{"compound": "NiAl", "space_group": "Pm-3m, No. 221", "system": "iridium at the nickel position", "method": "DFT (PBEsol)", "remark": "not checked against measurements", "E_f − E_f,min for Ir sites, Ni-rich limit bounded by zero native defect formation energy [eV]": 0.00, "E_f − E_f,min for Ir sites, Al-rich limit bounded by zero native defect formation energy [eV]": 0.00, "formation energy relative to the most stable Ir site, at the midpoint of the chemical potential range [eV]": 0.00}
{"compound": "NiSi", "space_group": "Pnma, No. 62", "system": "iridium at the nickel position", "method": "RPBE", "remark": "not checked against measurements", "E_f − E_f,min for Ir sites, Ni-rich limit bounded by zero native defect formation energy [eV]": 0.00, "E_f − E_f,min for Ir sites, Si-rich limit bounded by zero native defect formation energy [eV]": 0.00, "formation energy relative to the most stable Ir site, at the midpoint of the chemical potential range [eV]": 0.00}